Simulation summary

Crystal, Symmetry, Method, Remark, E_f [eV atom⁻¹]
BaHSI, P63mc, r2SCAN, -, -1.6
MgCdZn3S5, R3m, r2SCAN, -, -1.1
RuCuAl, P4/nmm, r2SCAN, -, -0.3
Zn6Te5O, Pm, SOGGA, -, -0.4
CdSnGeO5, C2/c, PBEsol, -, -1.6
Gd2YAg2Al, I4mm, PBEsol, -, -0.4
AlTaO4, F-43m, LDA, -, -3.1
TiNb2Ru3, P4/mmm, optB88-vdW, doubtful: it includes the strain energy of another functional's geometry, -0.4